First-principles data

When a vacancy of Si next to interstitial H in 4H-SiC [P63mc] (4H polytype, charge -2, spin 1/2, on the quasi-cubic site of Si, about C1 symmetry, nucleus: C with 4 Si at 1.87 to 1.90 Å, 2.91 Å from the atom with the most spin) is calculated with r2SCAN on HSE06 geometries (remark: in a test radical the isotropic part was over 25% off the all-electron value), the ¹³C isotropic hyperfine parameter a_iso is 18.5 MHz and the ¹³C anisotropic hyperfine parameter b (A∥ = a + 2b) is 4.57 MHz.